Formula; System; Method; Remark; Result
clean (110) surface of molybdenum; "tricarbonyl(cycloheptatriene)molybdenum adsorbed on a full inhibitor layer of butanal (bound by butanal → C4H7O* + ½ H2; 5.9 per nm²), less one molecule per cell,, simulation cell cross-section 1.54 nm²"; transition-state theory on optB88-vdW//r2SCAN+rVV10; "not checked against measurements; with estimated vibrations"; "Arrhenius desorption activation energy of the intact molecule at 250 °C 0.68 eV; log10 of the molecular desorption rate constant in s⁻¹ at 150 °C 9.8; log10 of the molecular desorption rate constant in s⁻¹ at 250 °C 11.3; log10 of the molecular desorption rate constant in s⁻¹ at 350 °C 12.4"
clean (110) surface of tungsten; "(cyclopentadienyl)tris(dimethylamido)hafnium adsorbed on a full inhibitor layer of iodoethane (bound by EtI → C2H4* + I* + ½ H2; 2.7 per nm²), less one molecule per cell,, simulation cell cross-section 1.48 nm²"; transition-state theory on rev-vdW-DF2//r2SCAN+rVV10; "not checked against measurements; the inhibitors move aside, over an unknown barrier; the reference layer relaxed to a lower form; with estimated vibrations"; "Arrhenius desorption activation energy of the intact molecule at 250 °C 1.18 eV; log10 of the molecular desorption rate constant in s⁻¹ at 150 °C 10.0; log10 of the molecular desorption rate constant in s⁻¹ at 250 °C 12.7"
NH2/NH-terminated amorphous Si3N4 (4.3 NH2/nm², 4.3 NH/nm²); trimethylamine adsorbed, simulation cell cross-section 1.16 nm²; transition-state theory on ωB97M-V//r2SCAN+rVV10; "not checked against measurements; one patch of a glass that a learned potential made; the slab has a lower form"; "Arrhenius desorption activation energy of the intact molecule at 250 °C 0.48 eV; log10 of the molecular desorption rate constant in s⁻¹ at 150 °C 10.0; log10 of the molecular desorption rate constant in s⁻¹ at 250 °C 11.1; log10 of the molecular desorption rate constant in s⁻¹ at 350 °C 11.9; log10 of the molecular desorption rate constant in s⁻¹ at 450 °C 12.4"
clean (111) surface of copper; hydridodimethylaluminium adsorbed, simulation cell cross-section 0.88 nm²; transition-state theory on optB88-vdW//r2SCAN+rVV10; not checked against measurements; "Arrhenius desorption activation energy of the intact molecule at 250 °C 1.29 eV; log10 of the molecular desorption rate constant in s⁻¹ at 150 °C 1.3; log10 of the molecular desorption rate constant in s⁻¹ at 250 °C 4.2; log10 of the molecular desorption rate constant in s⁻¹ at 350 °C 6.2; log10 of the molecular desorption rate constant in s⁻¹ at 450 °C 7.6"
Si(100)-(2×1), with one OH and one H on each dimer, and every OH on the same side of the row; MoO2Cl2 adsorbed, 1.18 nm² cell; transition-state theory on HSE06-D3(BJ)//r2SCAN+rVV10; not checked against measurements; "Arrhenius desorption activation energy of the intact molecule at 250 °C 0.94 eV; log10 of the molecular desorption rate constant in s⁻¹ at 150 °C 6.8; log10 of the molecular desorption rate constant in s⁻¹ at 250 °C 9.0; log10 of the molecular desorption rate constant in s⁻¹ at 350 °C 10.4; log10 of the molecular desorption rate constant in s⁻¹ at 450 °C 11.5"
hydroxylated m-ZrO2(-111) slab carrying 4.5 bridging OH per nm²; "MoO2Cl2 adsorbed on a full inhibitor layer of bis(dimethylamino)dimethylsilane (bound by SiMe2(NMe2)2 + H* → SiC4H12N* + C2H7N; 2.3 per nm²), less one molecule per cell,, simulation cell cross-section 1.33 nm²"; transition-state theory on r2SCAN+rVV10; "not checked against measurements; with estimated vibrations"; "Arrhenius desorption activation energy of the intact molecule at 400 °C 2.76 eV; base-10 logarithm of the Arrhenius A factor for non-dissociative desorption in s⁻¹ at 400 °C 18.7; log10 of the molecular desorption rate constant in s⁻¹ at 250 °C -7.9; log10 of the molecular desorption rate constant in s⁻¹ at 400 °C -2.0; log10 of the molecular desorption rate constant in s⁻¹ at 550 °C 1.8"
a-Al2O3 (7.2 OH/nm²); "dicarbonyl(methylcyclopentadienyl)(nitrosyl)molybdenum adsorbed on a full inhibitor layer of aniline (bound by aniline + OH* → C6H6N* + H2O; 4.5 per nm²), less one molecule per cell,, simulation cell cross-section 1.11 nm²"; transition-state theory on optB88-vdW//r2SCAN+rVV10; "not checked against measurements; one patch of a glass that a learned potential made; the slab has a lower form; with estimated vibrations"; "Arrhenius desorption activation energy of the intact molecule at 250 °C 0.71 eV; log10 of the molecular desorption rate constant in s⁻¹ at 150 °C 9.4; log10 of the molecular desorption rate constant in s⁻¹ at 250 °C 11.0; log10 of the molecular desorption rate constant in s⁻¹ at 350 °C 12.1"
methylated amorphous SiO2 with 2.8 Si-CH3/nm² and 1.4 OH/nm² (model of SiOCH); MoOF4 adsorbed, simulation cell cross-section 1.45 nm²; transition-state theory on r2SCAN+rVV10; "not checked against measurements; one patch of a glass that a learned potential made; the slab may have a lower form"; "Arrhenius desorption activation energy of the intact molecule at 250 °C 0.80 eV; base-10 logarithm of the Arrhenius A factor for non-dissociative desorption in s⁻¹ at 250 °C 17.1; log10 of the molecular desorption rate constant in s⁻¹ at 150 °C 7.5; log10 of the molecular desorption rate constant in s⁻¹ at 250 °C 9.3; log10 of the molecular desorption rate constant in s⁻¹ at 350 °C 10.6; log10 of the molecular desorption rate constant in s⁻¹ at 450 °C 11.4"
AlN(0001) with 3/4 ML NH2 and 1/4 ML NH3 on the top-layer Al atoms; tricarbonyl(trimethylenemethane)ruthenium adsorbed, simulation cell cross-section 1.00 nm²; transition-state theory on ωB97M-V//r2SCAN+rVV10; "not checked against measurements; the polar slab has an unscreened field"; "Arrhenius desorption activation energy of the intact molecule at 250 °C 0.44 eV; log10 of the molecular desorption rate constant in s⁻¹ at 150 °C 11.6; log10 of the molecular desorption rate constant in s⁻¹ at 250 °C 12.7"
bare TiN(100) surface; "tricarbonyl(trimethylenemethane)ruthenium adsorbed on a full inhibitor layer of trichloro(propyl)silane (bound by Si(nPr)Cl3 → SiC3H7Cl2* + Cl*; 1.7 per nm²), less one molecule per cell,, simulation cell cross-section 1.78 nm²"; transition-state theory on rev-vdW-DF2//r2SCAN+rVV10; "not checked against measurements; its electronic state is in doubt; with estimated vibrations"; "Arrhenius desorption activation energy of the intact molecule at 250 °C 1.00 eV; log10 of the molecular desorption rate constant in s⁻¹ at 150 °C 7.4; log10 of the molecular desorption rate constant in s⁻¹ at 250 °C 9.7; log10 of the molecular desorption rate constant in s⁻¹ at 350 °C 11.2"
a-TiO2 (4.1 OH/nm²); (1-ethyl-1,4-cyclohexadiene)(ethylbenzene)ruthenium adsorbed, simulation cell cross-section 1.46 nm²; transition-state theory on rev-vdW-DF2//r2SCAN+rVV10; "not checked against measurements; crowded by its periodic images; one patch of a glass that a learned potential made"; "Arrhenius desorption activation energy of the intact molecule at 250 °C 1.10 eV; log10 of the molecular desorption rate constant in s⁻¹ at 150 °C 5.1; log10 of the molecular desorption rate constant in s⁻¹ at 250 °C 7.7; log10 of the molecular desorption rate constant in s⁻¹ at 350 °C 9.4; log10 of the molecular desorption rate constant in s⁻¹ at 450 °C 10.6"
clean (0001) surface of ruthenium; "tetrakis(dimethylamido)hafnium adsorbed on a full inhibitor layer of CF3COOH (bound by CF3COOH → C2O2F3* + ½ H2; 6.3 per nm²), simulation cell cross-section 1.57 nm²"; transition-state theory on r2SCAN+rVV10; "not checked against measurements; the adsorbed precursor is ionized, so this holds only at about one per cell; with estimated vibrations"; "Arrhenius desorption activation energy of the intact molecule at 250 °C 0.84 eV; base-10 logarithm of the Arrhenius A factor for non-dissociative desorption in s⁻¹ at 250 °C 19.1; log10 of the molecular desorption rate constant in s⁻¹ at 150 °C 9.1; log10 of the molecular desorption rate constant in s⁻¹ at 250 °C 11.0; log10 of the molecular desorption rate constant in s⁻¹ at 350 °C 12.3"
amorphous Ta2O5 with 4.7 OH per nm²; "HfCl4 adsorbed on a full inhibitor layer of ethanol (bound by EtOH + OH* → C2H5O* + H2O; 4.7 per nm²), less one molecule per cell,, 1.27 nm² cell"; transition-state theory on r2SCAN+rVV10; "not checked against measurements; one patch of a glass that a learned potential made; the slab has a lower form; with estimated vibrations"; "Arrhenius desorption activation energy of the intact molecule at 250 °C 1.37 eV; base-10 logarithm of the Arrhenius A factor for non-dissociative desorption in s⁻¹ at 250 °C 17.5; log10 of the molecular desorption rate constant in s⁻¹ at 150 °C 1.1; log10 of the molecular desorption rate constant in s⁻¹ at 250 °C 4.3; log10 of the molecular desorption rate constant in s⁻¹ at 350 °C 6.4"
amorphous MoO3 with 4.1 OH per nm² (a model of molybdenum's native oxide); "HfCl4 adsorbed on a full inhibitor layer of aniline (bound by aniline + OH* → C6H6N* + H2O; 2.7 per nm²), 1.46 nm² cell"; transition-state theory on r2SCAN+rVV10; "not checked against measurements; one patch of a glass that a learned potential made; with estimated vibrations"; "Arrhenius desorption activation energy of the intact molecule at 250 °C 1.19 eV; base-10 logarithm of the Arrhenius A factor for non-dissociative desorption in s⁻¹ at 250 °C 17.8; log10 of the molecular desorption rate constant in s⁻¹ at 150 °C 3.6; log10 of the molecular desorption rate constant in s⁻¹ at 250 °C 6.3; log10 of the molecular desorption rate constant in s⁻¹ at 350 °C 8.2"
bare tetragonal W2N(001), of the β-Mo2N type; RuO4 adsorbed, 1.46 nm² cell; transition-state theory on r2SCAN+rVV10; "not checked against measurements; the slab has a lower form"; "Arrhenius desorption activation energy of the intact molecule at 250 °C 11.37 eV; base-10 logarithm of the Arrhenius A factor for non-dissociative desorption in s⁻¹ at 250 °C 18.4; log10 of the molecular desorption rate constant in s⁻¹ at 150 °C -117.1; log10 of the molecular desorption rate constant in s⁻¹ at 250 °C -91.2; log10 of the molecular desorption rate constant in s⁻¹ at 350 °C -73.6; log10 of the molecular desorption rate constant in s⁻¹ at 450 °C -61.0"
clean (0001) surface of cobalt; trimethylaluminium adsorbed, simulation cell cross-section 0.84 nm²; transition-state theory on r2SCAN+rVV10; "a lower, reacted state exists; the adsorbed molecule has a nearly broken bond"; "Arrhenius desorption activation energy of the intact molecule at 250 °C 1.51 eV; base-10 logarithm of the Arrhenius A factor for non-dissociative desorption in s⁻¹ at 250 °C 17.9; log10 of the molecular desorption rate constant in s⁻¹ at 150 °C -0.1; log10 of the molecular desorption rate constant in s⁻¹ at 250 °C 3.3; log10 of the molecular desorption rate constant in s⁻¹ at 350 °C 5.6; log10 of the molecular desorption rate constant in s⁻¹ at 450 °C 7.3"
native oxide of tungsten, modeled as amorphous WO3 with 4.1 OH per nm²; "bis(ethylcyclopentadienyl)ruthenium adsorbed on a full inhibitor layer of trimethoxy(propyl)silane (bound by Si(nPr)(OMe)3 + H* → SiC5H13O2* + CH4O; 2.0 per nm²), simulation cell cross-section 1.46 nm²"; transition-state theory on optB88-vdW//r2SCAN+rVV10; "not checked against measurements; one patch of a glass that a learned potential made; with estimated vibrations"; "Arrhenius desorption activation energy of the intact molecule at 250 °C 0.98 eV; log10 of the molecular desorption rate constant in s⁻¹ at 150 °C 6.6; log10 of the molecular desorption rate constant in s⁻¹ at 250 °C 8.8; log10 of the molecular desorption rate constant in s⁻¹ at 350 °C 10.3"
amorphous HfO2 with 6.7 OH per nm²; "bis(ethylcyclopentadienyl)ruthenium adsorbed on a full inhibitor layer of 3-hexyne (bound by hexyne + H* → C6H11*; 2.5 per nm²), less one molecule per cell,, 1.19 nm² cell"; transition-state theory on optB88-vdW//r2SCAN+rVV10; "not checked against measurements; crowded by its periodic images; one patch of a glass that a learned potential made; with estimated vibrations"; "Arrhenius desorption activation energy of the intact molecule at 250 °C 1.18 eV; log10 of the molecular desorption rate constant in s⁻¹ at 150 °C 4.2; log10 of the molecular desorption rate constant in s⁻¹ at 250 °C 6.9; log10 of the molecular desorption rate constant in s⁻¹ at 350 °C 8.7"